DFT results

amorphous InGaZnO_x (In/Ga/Zn molar ratio 1/3/6), O atom (bonded to 1 Ga and 3 Zn; 3.66 Å from the defect) at an O vacancy (charge +2; the missing O was bonded to 1 Ga and 3 Zn; nearest metals Zn at 2.2 Å, Ga at 2.3 Å, Zn at 2.5 Å, Zn at 2.6 Å and Ga at 3.1 Å) | r²SCAN (remark: such values missed their lab check; a learned potential made the glass; includes a lasting rearrangement of the glass; the sign means little, as η is near 1) | ¹⁷O quadrupole coupling constant (C_Q) -2.66 MHz | EFG asymmetry parameter η 0.98
CoSi2 (Fm-3m), added In atom, having taken the site of one Si, which it pushed off | r²SCAN + defect scattering theory (remark: not checked against measurements; less reliable, as a host atom has left its site) | residual resistivity per atomic percent in the dilute limit 17.6 μΩ cm per at.%
cuprite Cu2O, H_i defect, spin magnetic moments of 0 and 1 μB in charge states +1 and 0, respectively, metastable in charge state +1 | r²SCAN (remark: from an extrapolated curve; such barriers missed their lab check, and real ones can be far lower) | electron capture barrier Eb (classical, CCD, initial charge state q = +1) 1.31 eV
(0001)-oriented wurtzite-type ZnO between Hf(0001) electrodes at zero bias, film of 8 cation planes, hcp Hf strained in-plane to the film, one polarization domain | LDA on r²SCAN+rVV10 geometries (remark: the same calculation in r2SCAN+rVV10 missed its lab check; an interface reacted; sensitive to the k-mesh; a band edge is near the Fermi level in r2SCAN+rVV10, so carriers may spill into the film; includes any change in the interface's bonding) | n-type SBH difference between polarization states (away from minus toward the electrode) -0.23 eV
CaAu2 (Imma) | LAK (remark: not checked against measurements) | total Fermi surface area, summed over both spins 18.9 Å⁻² | mean Fermi velocity vF 9.30 ×10⁵ m/s | DOS at EF 0.295 states/(eV atom)
rock salt Al0.75Sc0.25N with Ca on 8.33% of the cation sites and Hf on 8.33% of the cation sites, stress-free, one quasi-random Al28Sc12Hf4Ca4N48 cell | r²SCAN (remark: the same calculation in r2SCAN+rVV10 missed its lab check) | energy relative to the wurtzite-type (B4) structure 144.0 meV per formula unit
one Nb atom on free-standing pristine monolayer 1T-HfSe2 | RPBE on r²SCAN+rVV10 geometries (remark: the same calculation in r2SCAN+rVV10 missed its lab check; may not be converged) | Eb at the lowest-energy site, relative to the free atom (positive = bound) 4.03 eV | penetration transition-state energy vs. free atom -2.28 eV
pristine β-Ga2O3(010), O atom (bonded to C, and to Ga of the surface) of intact adsorbed acetylacetone (enol), adsorbed at an areal density of 0.73/nm² | PBEsol ΔSCF on r²SCAN+rVV10 geometries (remark: not checked against measurements; the surface is metastable, as it has a lower form; at best metastable, as a reacted form is lower; a bond of the surface opens) | O 1s XPS chemical shift from O bound to C in gas-phase acetylacetone (Hacac) 0.46 eV